| Compound | Space group | Theory | Energy of mixing from In4AlAs4Sb and In4AlAs4Bi in the R3m structure [meV/atom] |
|---|---|---|---|
| monoclinic In8Al2As8BiSb | No. 6 | r2SCAN-L | 0.475 |